First-principles data

Compound; Space group; Case; Functional; Remark; net spin moment [μ_B/atom]
CoPt2Ni3; -; (100) film, about 13 Å thick (on the ordered crystal's own axes), with Ru for the outermost Pt; PBE+rVV10L; -; 0.84
ReMnHg2O6; Fm-3m; -; r²SCAN; not the ground state; 0.42
(110) Cu3Ni2Co surface; Pmmm; 4.1 Å thick film; GGA-PBE; -; 0.52
(11-20) CoRh surface; P-6m2; 5.2 Å thick film; GGA-PBEsol; -; 1.41
(100) TaVO4 surface; I-4m2; 7.7 Å thick film; r2SCAN+rVV10; -; 0.33
CoAs; Pnma; (010) surface, 7.0 Å film; r2SCAN+rVV10; -; 0.24
(100) CuCoO4 surface; Cmmm; 9.1 Å thick film; revPBE; doubtful: the run may have ended in a false, metastable or unconverged electronic or spin state; 0.19
MnYSi; P4/nmm; -; GGA-PBEsol; -; 0.62